Computed values

## YAgSe2 (P-421m)
HSE06 + SOC results
undoped electrical conductivity over relaxation time at 900 K: 3.5e-05 ×10¹⁸ per Ω m s

## gray As (R-3m)
r2SCAN + SOC results
remark: The undoped crystal's own electrons and holes change the coefficient by 10 μV/K or more up to 10²⁰ per cm³ at 300 K, up to 10²¹ at 600 K and up to 10²¹ at 900 K, and the second set's often at heavier doping and lower temperature too. Those values hang on the overlap, and on giving electrons and holes the same relaxation time. r2SCAN can close a real gap. HSE06 gives these bands no gap
undoped electrical conductivity over relaxation time at 300 K: 130 ×10¹⁸ per Ω m s
undoped electrical conductivity over relaxation time at 600 K: 130 ×10¹⁸ per Ω m s
undoped electrical conductivity over relaxation time at 900 K: 130 ×10¹⁸ per Ω m s

## Hg2Ge2AsP3 (C2, no. 5)
r2SCAN + SOC results
remark: The undoped crystal's own electrons and holes change the coefficient by 10 μV/K or more up to 10¹⁸ per cm³ at 300 K, up to 10¹⁹ at 600 K and up to 10¹⁹ at 900 K, and the second set's often at heavier doping and lower temperature too. Those values, of which some even have their sign reversed, hang on the gap, and on giving electrons and holes the same relaxation time. r2SCAN usually makes a gap too narrow. HSE06 gives these bands a gap of 0.49 eV
intrinsic conductivity per unit relaxation time (σ/τ) along the best-conducting principal axis at T = 300 K: 0.16 ×10¹⁸ per Ω m s
intrinsic conductivity per unit relaxation time (σ/τ) along the best-conducting principal axis at T = 600 K: 0.84 ×10¹⁸ per Ω m s
intrinsic conductivity per unit relaxation time (σ/τ) along the best-conducting principal axis at T = 900 K: 1.8 ×10¹⁸ per Ω m s
σ/τ (no doping, second principal direction, T = 300 K): 0.080 ×10¹⁸ per Ω m s
σ/τ (no doping, second principal direction, T = 600 K): 0.51 ×10¹⁸ per Ω m s
σ/τ (no doping, second principal direction, T = 900 K): 1.3 ×10¹⁸ per Ω m s

## SnS2 (R-3m, no. 166)
r2SCAN + SOC results
undoped electrical conductivity over relaxation time at 900 K: 0.0014 ×10¹⁸ per Ω m s